Calculated properties

Task: estimate the transition-state theory on optB88-vdW//r²SCAN+rVV10 result for the reaction Ru(dmpd)2 → C14H21Ru* + H* (by C-H scission; Ru(dmpd)2 = bis(2,4-dimethylpentadienyl)ruthenium) on clean Pt(111) surface (10 Pa gas pressure, 1.07 nm² cell) (remark: r2SCAN+rVV10 missed its lab check on sticking probabilities; a higher saddle may lie on the way; its electronic state is in doubt).
Answer: base-10 logarithm of the reverse rate coefficient in s⁻¹ at 250 °C 6.7 and log10 of the reaction probability at 250 °C 0.0

Task: estimate the transition-state theory on r²SCAN+rVV10 result for the reaction HfCpCl3 → C5H4Cl3Hf* + H* (by C-H scission, on the surface's metal atoms; HfCpCl3 = trichloro(cyclopentadienyl)hafnium) on distorted bare cubic TaN(100) surface (10 Pa gas pressure, 1.54 nm² cell) (remark: this method missed its lab check on sticking probabilities; a structure isn't fully relaxed; the ideal slab's distortion is peculiar to this cell; with estimated vibrations).
Answer: base-10 logarithm of the reverse rate coefficient in s⁻¹ at 250 °C -3.2 and log10 of the reaction probability at 250 °C 0.0